DFT-r2SCAN run on PdNiGaAs (Pmn21), Ag substituting for Pd, 1 in 8 finished: unit-cell edge length a = 3.478 angstrom, b = 5.683 angstrom, c = 6.087 angstrom, doped-site bond distance d_avg, averaged over the 10 nearest neighbours = 2.725 angstrom, relative change in mean atomic volume = 0.885 %
DFT-PBE run on CsCl-type rhodium aluminide, point defect Cu_Rh, 1 out of 16 finished: unit-cell edge length a = 3.001 angstrom, doped-site bond distance d_avg, averaged over the 8 nearest neighbours = 2.593 angstrom, relative change in mean atomic volume = 0.027 %
DFT-PBEsol run on Ge6STe5 (P1, #1), point defect Ga_Ge (site 4 of 6), 1 out of 12 finished: unit-cell edge length a = 4.137 angstrom, b = 7.134 angstrom, c = 10.85 angstrom, doped-site bond distance d_avg, averaged over the 6 nearest neighbours = 2.949 angstrom, relative change in mean atomic volume = -1.351 %
DFT-PBE run on WMoGe2Si2 (C2/m) finished: unit-cell edge length a = 8.723 angstrom, b = 3.281 angstrom, c = 6.570 angstrom, theoretical density = 9.179 g/cm3, average nearest-neighbour interatomic distance = 2.651 angstrom, angle between the a and c axes of the conventional cell = 112.2 deg